Formula  Space group  Case  Method  Result
AgSb2Br12  P-1  (001) biaxial strain, ε = +2.4%  HISS  calculated band gap 0.00 eV
SrPd2In  Pmma  +2% biaxial strain in the (001) plane, other dimensions held  r²SCAN  mean distance to the nearest neighbour 2.805 Å; shortest distance from Pd to its first shell of neighbours 2.691 Å; longest distance from Pd to its first shell of neighbours 3.502 Å
LiBa2O6Br  Fm-3m  -  MACE-MPA-0 (machine-learned potential)  longitudinal speed of sound in a polycrystal 5.028 km/s; transverse speed of sound in a polycrystal 2.783 km/s; elastic Debye temperature 386.8 K
Sc4CSeS2  Cmme  -  PET-OMAD-S (machine-learned potential)  shear modulus (Hill average) 65.97 GPa; Young's modulus (Hill average) 163.7 GPa; highest zone-centre vibration of the computed cell 528.8 cm⁻¹; energy relative to the I4/mmm order 14.07 meV/atom; Poisson's ratio (Hill average) 0.240; longitudinal speed of sound in a polycrystal 6.812 km/s
ZrRuAs  P31m  on the lattice of ZrRuP  r²SCAN  mean distance to the nearest neighbour 2.549 Å; mean distance from the As site to its 9 nearest neighbours 2.607 Å
Hf2VS6  R-3  -  r²SCAN+D3(BJ)  density of states within about 0.2 eV of the Fermi level 0.489 states/eV per atom; spin polarisation near the Fermi level 96.63 %; largest spin moment on one atom 1.231 μB
VSn  P6/mmm  -2% biaxial strain in the (10-10) plane  r²SCAN  volume 19.2 Å³/atom
Cu12Sn3Sb  Fmm2  -  PET-MAD-S 1.6 (machine-learned potential)  volume 14.1 Å³/atom